We ran HSEsol on CaFe2Si2 [Fmmm] and found that its magnetization M is 1.02 μ_B/atom.